First-principles data

formula; space group; theory; result
Ba2NiPtGe6; Amm2; MACE-MPA-0 (machine-learned potential); bulk modulus 69 GPa
PdGaF6; P-1, triclinic; HSE06; density of states within about 0.4 eV of the Fermi level 0.318 states/eV per atom
TaNbSnO6; Cm; PBEsol; energy of formation -2.4 eV/atom
Sc4AsTeSe3; Cm, monoclinic; r2SCAN; "density 4.852 g/cm³; mean distance to the nearest neighbour 2.666 Å; lattice constant a 12.23 Å; lattice constant b 5.615 Å; lattice constant c 8.620 Å; β of the conventional cell 134.3 °"